## germanium (Ge) (P4<sub>2</sub>/mnm, No. 136), (100) surface plane, 11.2-Å-thick slab passivated with hydrogen
r²SCAN results
VBM depth below vacuum: 5.2 eV